Computed values

formula  space group  system  method  remark  result  measured
BaGd$_2$MgO$_5$  No. 71  -  r²SCAN  -  V/N 14.2 Å³/atom  -
Li$_2$TlBr$_5$  No. 8  -  r2SCAN+rVV10  -  total magnetic moment per atom 0.00 μ_B/atom  -
Fe$_2$CoAl$_4$ (110)  No. 139  -  r²SCAN  -  r2SCAN molecular adsorption energy of NH$_3$ -0.63 eV  -
LaZn4  I4/mmm  -  r2SCAN+rVV10  -  calculated density 6.97 g/cm^3; cohesive energy of the solid 2.55 eV per atom; N(E$_F$) 0.63 per eV per atom  -
Ga4GeSb2Te  I-42m  -  r2SCAN+rVV10  -  calculated density 5.49 g/cm^3; E$_{compound}$ − E$_{competing}$ phases 5 meV/atom; cohesive energy of the solid 3.25 eV per atom  -
Bi$_3$SbTe$_6$ (10-17)  No. 160  -  r2SCAN+D4  -  surface formation energy 0.40 J/m^2  -
CsLuCdTe$_3$  No. 63  -  r²SCAN  -  bulk modulus K 20 GPa  -
MoF3  R-3c  (11-26) surface  r²SCAN  may be polar  surface formation energy 0.98 J/m^2  -
Na2MoO4  Fd-3m  -  HSE  -  calculated minimum direct energy gap 6.00 eV  optical gap = 4.57 eV (absorption edge from [F(R)hv]^2 plot, UV-Vis diffuse reflectance)
Ta2Nb3C4  C2/m  (101) surface  r²SCAN  -  work function Φ 3.82 eV  -
Sr$_2$GeSe$_4$  No. 11  -  r2SCAN+rVV10  -  calculated density 4.74 g/cm^3; E$_{compound}$ − E$_{competing}$ phases 13 meV/atom; cohesive energy of the solid 4.17 eV per atom  Sr2GeSe4 (orthorhombic): density = 4.66 g/cm³ (X-ray density from lattice parameters)
Fe$_2$Ni$_3$  No. 12  -  r2SCAN+rVV10  -  V/N 11.0 Å³/atom  -
Hg$_8$Zn$_7$SnO$_{16}$  No. 12  -  r2SCANh  -  calculated density 9.26 g/cm^3; E$_{compound}$ − E$_{competing}$ phases 102 meV/atom  -
K$_6$OI$_4$  No. 167  -  r²SCAN  -  bulk modulus K 12 GPa  -
delafossite-type CuNbN$_2$  -  -  HSE  -  calculated minimum direct energy gap 1.46 eV  -
Pd2AgAl  Fm-3m  (110) surface  r²SCAN  -  surface formation energy 1.26 J/m^2  -
Y$_2$CuS  No. 63  -  HSE  -  calculated band-gap energy 0.00 eV  -
Zn3BeTe4  I-42m  -  r2SCAN+rVV10  -  bulk modulus K 54 GPa  -
C40 NbSi$_2$  -  -  GGA-PBEsol  -  total magnetic moment per atom 0.00 μ_B/atom  -
DyPd5Ge  P4/mmm, #123  -  r²SCAN  4f levels left out  calculated band-gap energy 0.00 eV  -
La3Sc5O12  Ia-3d  Cu on Sc's site  r2SCAN, against HSE06's band edges  -  E$_C$ − E$_D$ 3.91 eV; acceptor transition level relative to the valence band maximum 2.05 eV; energy separation between the deepest defect level and the nearest band edge 2.05 eV  -
RbNa$_2$Bi  No. 59  -  r2SCAN+rVV10  -  calculated minimum direct energy gap 0.27 eV  -
V$_4$As$_3$  No. 12  -  r²SCAN  -  bulk modulus K 107 GPa  -
Pb2TeS  R-3m  -  HSE  -  calculated band-gap energy 1.01 eV  -
ScTa2S6  C2/m  -  r2SCAN+D4  -  calculated density 5.28 g/cm^3; E$_{compound}$ − E$_{competing}$ phases 20 meV/atom; N(E$_F$) 0.36 per eV per atom  -
ZrS$_3$ (001)  No. 11  -  HSE06, as a correction to r2SCAN+rVV10  -  ionisation energy calculated with HSE06 6.62 eV; HSE06 electron affinity 4.63 eV  -
sulvanite Cu3NbTe4  P-43m  -  r2SCAN+rVV10  -  calculated density 6.40 g/cm^3; E$_{compound}$ − E$_{competing}$ phases -77 meV/atom; cohesive energy of the solid 3.98 eV per atom  -
ScZr2Bi  I-4  -  r²SCAN  -  V/N 24.4 Å³/atom  -
Na2CdSn  P63/mmc  -  optB86b-vdW  -  calculated band-gap energy 0.00 eV  -
Lu$_2$ZrO$_5$  No. 63  -  HSEsol  -  calculated band-gap energy 5.69 eV  -
Nb$_4$WSi$_3$ (210)  No. 140  -  r²SCAN  -  work function Φ 4.27 eV  -
Ni2PdTe4  Fd-3m  -  r²SCAN  -  G 24 GPa; Young's modulus (Y) 65 GPa  -